AlPtMn$_{2}$ (P6$_{3}$/mmc, no. 194) / r²SCAN / atomic volume: 14.8 A^3/atom
Sn$_{2}$ZnSiO$_{5}$ (P-1, no. 2) / r²SCAN+rVV10 / atomic volume: 16.2 A^3/atom